{"formula": "Suzuki-type Li6MgCl8", "sg": "Fm-3m", "xc": "HSE03", "computed largest Eg near the Fermi energy [eV]": 7.323, "computed E_gap (HOMO-LUMO) [eV]": 7.323}
{"formula": "orthorhombic TiTaGe₂", "sg": "Amm2", "xc": "LDA", "formation energy per atom [eV per atom]": -0.37}
{"formula": "MoSeTe", "sg": "P-6m2", "case": "As substituting for Se, under -0.75% of biaxial strain in the (0001) plane, 25% As", "xc": "LDA", "computed E_gap (HOMO-LUMO) [eV]": 0.000}
{"formula": "orthorhombic ordered Si₁.₅Sn₀.₅C", "sg": "Cmc2₁", "xc": "GGA-PBEsol", "formation energy per atom [eV per atom]": 0.30}
{"formula": "Ni2AuBi", "sg": "Fm-3m", "case": "(110) surface, 6.7 Å film", "xc": "PET-MAD-S 1.6 (machine-learned potential)", "surface energy [J m⁻²]": 0.74}
{"formula": "Al4P2AsSb", "sg": "R3m", "case": "(11-20) surface, 10.1 Å film", "xc": "r²SCAN", "conduction band minimum below the vacuum level [eV]": 4.46}
{"formula": "hexagonal YSc₃B₈", "sg": "P6/mmm", "case": "C incorporated on the B sublattice (site 1 of 2), site fraction 1/16", "xc": "LDA", "remark": "doubtful: it includes the strain energy of another functional's geometry", "energy of substitution [eV]": 0.39}
{"formula": "zinc-blende SiC", "case": "(110)-oriented surface, 6.2 Å slab, dangling bonds saturated with H", "xc": "GGA-PBEsol", "conduction band minimum below the vacuum level [eV]": 2.80}